First-principles data

Crystal & Space group & System & Method & Remark & Result & experiment \\
\hline
ScRuPtSn & I$\bar{4}$m2 & - & DFT-LDA & - & density of states within about 0.2 eV of the Fermi level 0.259 states/eV per atom; mean Fermi velocity 7.475 10⁵ m/s & - \\
RbYSnBr$_{6}$ & P312 & - & GGA-PBEsol & - & formation energy -1.7 eV/atom & - \\
Bi$_{2}$Sb$_{4}$O$_{8}$Se & P$\bar{1}$ & - & HSE & - & lowest optical phonon at the zone centre (negative if imaginary) 15.44 cm⁻¹ & - \\
GaAl$_{3}$N$_{4}$ & Pm & - & CHGNet 0.3.0 (machine-learned potential) & - & volume 11 Å³/atom & - \\
LaAgTe & P4/nmm & +1.5% uniaxial strain along [100] & r²SCAN & - & lowest optical phonon at the zone centre (negative if imaginary) 32.49 cm⁻¹ & - \\
BaSr & P6$_{3}$/mmc & - & r²SCAN & - & lattice constant a 4.401 Å; lattice constant c 14.53 Å; density 3.065 g/cm³; mean distance to the nearest neighbour 4.401 Å & - \\
LiTaO3 & Pm-3m & - & GGA-PBEsol & - & mean electronic relative permittivity 5.226; long-wavelength refractive index (mean over directions) 2.286; birefringence (extraordinary less ordinary index) 0.000 & LiTaO3 (R3c): electronic permittivity = 4.527 (single crystal, along c, 300 K, polarized infrared reflectivity), size of the birefringence = 0.002 (stoichiometric, negative sign); LiTaO3 (trigonal, R3c): refractive index = 2.176 (at 633 nm) \\
BeGaAlTe$_{4}$ & I$\bar{4}$ & +1.6% biaxial strain in the (001) plane & HSE & - & theoretical band gap 1.8 eV & - \\
Ba$_{2}$TlInBr$_{5}$Cl & P1 & - & GGA-PBEsol & - & theoretical band gap 3.3 eV & - \\
MgCdInBi & Pmmm & -1.6% uniaxial strain along [001] & DFT-LDA & - & theoretical band gap 0.0 eV & - \\
magnesium telluride (MgTe) & R$\bar{3}$m & +1% biaxial strain in the (0001) plane, other dimensions held & DD-r2SCANH & - & theoretical band gap 3.3 eV & unstrained MgTe (zincblende, F-43m): band gap = 3.4 eV (direct, low temperature) \\
Hg$_{4}$SiGe$_{3}$Te$_{4}$ & P3m1 & - & HSE & - & theoretical band gap 0.0 eV & - \\
SnPb$_{3}$O$_{8}$ & Pm & - & DFT-LDA & - & theoretical band gap 0.0 eV & - \\
YPdP & P6$_{3}$/mmc & - & WC & - & theoretical band gap 0.0 eV & - \\
Co$_{2}$PtNiAlSi & I2$_{1}$2$_{1}$2$_{1}$ & -1.5% biaxial strain in the (100) plane, other dimensions held & PET-OMAD-S (machine-learned potential) & without LO-TO splitting & highest zone-center phonon 460 cm-1 & - \\
Ti6C & Cmmm & - & revTPSS & - & density of states within about 0.2 eV of the Fermi level 0.781 states/eV per atom & - \\